Computed values

Compound & Symmetry & Case & Theory & Remark & Result \\
\hline
Ge2 S5 Se5 Sn3 & P1 & P substitutional on S (P$_{\mathrm{S}}$) (site 2 of 5), 1 in 10 & SCAN+rVV10 & doubtful: it includes the strain energy of another functional's geometry & substitution energy 1.98 eV \\
LaScTi2O6 & R3 & - & GGA-PBEsol & - & ΔH$_f$ -3.20 eV atom⁻¹ \\
In2 Ru1 Y6 & P$\bar{6}$2m & - & optB88-vdW & - & electronic density of states near the Fermi level (within about 0.4 eV) 1.258 states/eV per atom \\
Mo4 Ta1 W5 & P4/mmm & - & r2SCAN+rVV10+SOC & doubtful & electronic density of states near the Fermi level (within about 0.2 eV) 0.486 states/eV per atom \\
Au1 Cu1 Hf1 Ti1 (110) & P4mm & 4.6 Å film & GGA-PBEsol & doubtful & electronic density of states near the Fermi level (within about 0.2 eV) 1.121 states/eV per atom \\
Hg1 Mg2 Te4 Zn1 & Pm & - & GGA-PBEsol & - & v$_L$ (polycrystal) 3.359 km s⁻¹; polycrystalline transverse sound velocity 1.651 km s⁻¹; elastic Debye temperature θ$_D$ 173.4 K \\
Fe4Co3 & R-3m & - & r2SCAN+rVV10 & - & electronic density of states near the Fermi level (within about 0.2 eV) 0.390 states/eV per atom; spin polarisation near the Fermi level -31.63 %; maximum spin magnetic moment on a single atom 3.007 μ_B \\
Ag1 Au1 Mn1 (110) & I4mm & 11.8 Å film & GGA-PBEsol & - & spin polarisation near the Fermi level -25.90 %; maximum spin magnetic moment on a single atom 4.098 μ_B \\
Ba4 I4 Te1 (110) & C2/m & 9.2 Å film & BEEF-vdW & - & IP 2.92 eV \\
MnCoNi2 & I4/mmm & (100) surface, 5.2 Å film & HSE & - & calculated E$_g$ 0.00 eV \\
As2 Cs2 In2 O1 (110) & C2/m & 12.1 Å film & GGA-PBEsol & - & electron affinity (EA) 2.48 eV \\
S6 Se4 Sn3 Ti2 & P$\bar{1}$ & - & r2SCAN+D3(BJ) & - & a 3.631 Å; cell parameter along the b axis 7.001 Å; c lattice constant 14.10 Å \\
black phosphorus (P) & - & substitutional Bi (Bi$_{\mathrm{P}}$), 1 in 24 & r2SCAN+D3(BJ) & - & calculated highest occupied to lowest unoccupied eigenvalue gap 0.123 eV \\
defect wurtzite HC$_2$N$_3$ & - & neutral interstitial N (N$_{\mathrm{i}}$), 48-atom cell, from the pure elements & GGA-PBEsol & - & formation enthalpy 6.89 eV \\
Cu1 Mo1 Ti1 Zr1 & F$\bar{4}$3m & Ta substitutional on Ti (Ta$_{\mathrm{Ti}}$), 1 in 8 & r²SCAN & - & electronic density of states near the Fermi level (within about 0.4 eV) 0.749 states/eV per atom \\
Mn2 Ti1 & Fd$\bar{3}$m & neutral Ti vacancy (V$_{\mathrm{Ti}}$), 24-atom cell, Mn-rich & r²SCAN & doubtful & formation enthalpy 5.01 eV \\
Cs1 K1 Sn1 Zn1 & Amm2 & - & GGA-PBEsol & - & calculated widest DOS gap near the Fermi level E$_F$ 0.371 eV; calculated highest occupied to lowest unoccupied eigenvalue gap 0.371 eV \\
Ti6FeIn2 & P-62m & Zr substituting for Ti (13-fold site), 1 in 18 & r²SCAN & - & electronic density of states near the Fermi level (within about 0.4 eV) 1.097 states/eV per atom \\
V4Pd3 & P6/mmm & - & GGA-PBEsol & - & electronic density of states near the Fermi level (within about 0.4 eV) 1.160 states/eV per atom; highest Gamma-point phonon wavenumber of the calculated cell 375.7 1/cm \\
O3 Sc1 Y1 & R3 & Pb substitutional on Sc (Pb$_{\mathrm{Sc}}$) (site 2 of 2), 1 in 8 & r²SCAN & - & substitution energy 7.37 eV \\
Ge1 Rh1 Ru1 Ta1 (100) & I$\bar{4}$m2 & 8.0 Å film & HSE & doubtful: it includes the strain energy of another functional's geometry & E$_{surf}$ 2.69 J m-2 \\
Ag3 Cs1 F6 & P1 & neutral interstitial Ag (Ag$_{\mathrm{i}}$), 30-atom cell, from the pure elements & SevenNet-0 (machine-learned potential) & - & formation enthalpy -0.20 eV \\
Ti2RhGa3 & P63/mmc & Si substituting for Ga (11-fold site), 1 in 18 & GGA-PBEsol & - & electronic density of states near the Fermi level (within about 0.4 eV) 0.561 states/eV per atom \\
In1 Ni1 Pd1 Zn1 (110) & F$\bar{4}$3m & 8.7 Å film & GGA-PBEsol & - & WF 4.67 eV \\
Ba3Sc2ZrO9 & P-3m1 & - & TM & - & electronic density of states near the Fermi level (within about 0.4 eV) 0.804 states/eV per atom \\
Mn5 Si1 & P4/mmm & - & LDA & doubtful: it includes the strain energy of another functional's geometry & ΔH$_f$ -0.11 eV atom⁻¹ \\
Au1 C1 Ti3 & Pm$\bar{3}$m & - & HSE & - & electronic density of states near the Fermi level (within about 0.4 eV) 0.320 states/eV per atom \\
Ba3 Cu2 Mg2 Sb4 & P$\bar{3}$m1 & Sn substitutional on Sb (Sn$_{\mathrm{Sb}}$) (4-fold site), 1 in 16 & GGA-PBEsol & - & substitution energy 1.29 eV \\
Sn1 Ta2 (110) & I4/mmm & 10.0 Å film & r²SCAN & - & WF 4.46 eV \\
Cu1 Pt2 & - & (0001)-oriented film, about 13 Å thick, with Au for the outermost Pt & GGA-PBEsol & - & electronic density of states near the Fermi level (within about 0.2 eV) 0.571 states/eV per atom \\
Al2 Cu1 Pt1 & Fm$\bar{3}$m & - & r²SCAN & - & a 6.026 Å \\
Mn2 Si1 W1 & Cmmm & - & HSEsol & - & elastic tensor component C$_{44}$ 195.3 GPa; Poisson's ratio (Hill) 0.245; v$_L$ (polycrystal) 7.053 km s⁻¹; polycrystalline transverse sound velocity 4.096 km s⁻¹; elastic Debye temperature θ$_D$ 598.2 K \\